Calculated properties

formula & symmetry & system & functional & remark & result \\
\hline
wurtzite AlN & - & aluminum–nitrogen divacancy (VAl–VN), charge -1, spin 1/2, about Cs symmetry, nucleus: N with 4 Al at 1.85 to 1.91 Å, 1.85 Å from the atom with the most spin, mean of 2 alike, the lower in isotropic coupling's size of 2 such & DD-PBE0 on HSE06 geometries & - & isotropic ¹⁴N hyperfine coupling a 5.24 MHz; axial ¹⁴N hyperfine coupling b (A∥ = a + 2b) 1.35 MHz; quadrupole coupling eQVzz/h of ¹⁴N 0.50 MHz; net spin on the atom (in its Voronoi cell) 0.025 electrons \\
beta-Si₃N₄ & - & Y replacing Si (YSi), charge -2, spin 1/2, about Cs symmetry, nucleus: N with 3 Si at 1.71 to 1.76 Å, 3.25 Å from the atom with the most spin & r2SCAN on HSE06 geometries & this charge is never the stable one; in a test radical the isotropic part was over 25% off the all-electron value & isotropic ¹⁴N hyperfine coupling a 53.0 MHz; axial ¹⁴N hyperfine coupling b (A∥ = a + 2b) 2.16 MHz \\
sinoite (Si₂N₂O) & - & Cu replacing Si (CuSi), charge 0, spin 3/2, about C1 symmetry, nucleus: N with 2 Si at 1.71 Å and 1 Cu at 1.88 Å, 1.88 Å from the atom with the most spin & PBEsol on HSE06 geometries & - & isotropic ¹⁴N hyperfine coupling a 11.7 MHz; axial ¹⁴N hyperfine coupling b (A∥ = a + 2b) 4.23 MHz; quadrupole coupling eQVzz/h of ¹⁴N 1.57 MHz; net spin on the atom (in its Voronoi cell) 0.414 electrons \\
BN & F4̄3m & vacancy on the B sublattice (VB), charge 0, spin 3/2, about Td symmetry, nucleus: N with 3 B at 1.52 Å, with the most spin, mean of 4 alike & PBEsol on HSE06 geometries & - & isotropic ¹⁴N hyperfine coupling a 12.9 MHz; axial ¹⁴N hyperfine coupling b (A∥ = a + 2b) 9.24 MHz; quadrupole coupling eQVzz/h of ¹⁴N 1.52 MHz; net spin on the atom (in its Voronoi cell) 0.537 electrons \\
wurtzite GaN & P63mc & Al on Ga's site next to interstitial N, charge +2, spin 1/2, about C1 symmetry, nucleus: N with 1 N at 1.18 Å and 2 Ga at 2.06 to 2.12 Å, 1.18 Å from the atom with the most spin & PBEsol on HSE06 geometries & - & isotropic ¹⁴N hyperfine coupling a 1.34 MHz; axial ¹⁴N hyperfine coupling b (A∥ = a + 2b) 14.8 MHz; quadrupole coupling eQVzz/h of ¹⁴N 3.72 MHz; net spin on the atom (in its Voronoi cell) 0.262 electrons \\
β-Ga2O3 & C2/m & N on O's site, charge +2, spin 1/2, on the O site with 3 Ga at a mean 1.91 Å, about C1 symmetry, nucleus: N with 1 O at 1.35 Å and 2 Ga at 1.95 to 2.10 Å, part of the defect and with the most spin & HSE06 & - & isotropic ¹⁴N hyperfine coupling a 33.4 MHz; axial ¹⁴N hyperfine coupling b (A∥ = a + 2b) 36.3 MHz; quadrupole coupling eQVzz/h of ¹⁴N -5.15 MHz; field-gradient asymmetry η 0.83; net spin on the atom (in its Voronoi cell) 0.691 electrons; net s spin on the atom (in its PAW sphere) 0.020 electrons \\